{"compound": "Cu3RhAl4", "space_group": "Im-3m", "method": "HSE06 hybrid DFT", "remark": "doubtful: the cell and its end members may not have kept one structure", "enthalpy of mixing ΔH_mix from the Pm-3m end members RhAl and CuAl [meV/atom]": -64.12}
{"compound": "ordered In0.75Al0.25Sb", "space_group": "P3m1", "method": "DFT (PBEsol)", "remark": "without LO-TO splitting", "ω_max(Γ) [cm^-1]": 301}
{"compound": "ordered Sc0.25In0.25Ga0.5N", "space_group": "R-3m", "system": "biaxially strained by +2.4% in the (0001) plane", "method": "sX-LDA", "calculated smallest direct gap [eV]": 2.266}
{"compound": "AlPtNiZn", "space_group": "I-4m2", "method": "HSE06 hybrid DFT", "mean density of states in a window of roughly ±0.2 eV centred on E_F [states/eV per atom]": 0.215, "average v_F [10⁵ m/s]": 10.52}